Calculated properties

Crystal	Space group	System	Functional	Remark	Result	experiment
Ag3Au3TaNbS8	C222	-	HSE06	doubtful: it includes the strain energy of another functional's geometry	Ag6TaNbS8–Au6TaNbS8 mixing energy (P-4m2 endmembers as reference) 1.452 meV atom⁻¹	-
L21 Co2MnSb	-	-	PET-OMat-S (machine-learned potential)	-	V/N 14 A^3/atom	-
monoclinic ZrIr2SSe5	#8	at 1.5 GPa	r²SCAN+rVV10	-	electronic density of states near the Fermi level (within about 0.2 eV) 0.470 states/eV per atom	-
La2LuAlO6	R-3	-	DD-r²SCANH	-	calculated Eg (direct) 7.121 eV	-
tetragonal V4MoAl	#123	at 2 GPa	HISS	-	electronic density of states near the Fermi level (within about 0.2 eV) 0.532 states/eV per atom	-
K2GaInO4	P2/m	-	HISS+SOC	-	V/N 13 A^3/atom	-
rhombohedral Sr2LaNbO6	#148	-	RS-DDH	-	calculated Eg 5.4 eV	-
Na2InGaSe4	I-4	-	r²SCAN+D3(BJ)	doubtful: it includes the strain energy of another functional's geometry	formation energy -1.0 eV atom⁻¹	-
hexagonal BeO	#176	at 3 GPa	HSE06+BSE	-	binding energy of the first direct exciton 0.809 eV; E_opt (first bright exciton) 7.610 eV; refractive index at 589 nm including excitonic effects 1.683	BeO (hexagonal, P63mc) at ambient pressure: refractive index 1.719 (293 K); BeO (wurtzite, P63mc) at ambient pressure: exciton binding energy 175 meV
Pb5SnS4Se2	P-3m1	-	HISS	-	calculated Eg (direct) 0.717 eV	-
NbW	Fd-3m	-3% uniaxial strain along [001]	HSE06	without LO-TO splitting	ω_max(Γ) 264 cm^-1	-
hexagonal Hf2GaC	#194	-	MACE-MPA-0 (machine-learned potential)	-	V/N 16 A^3/atom	-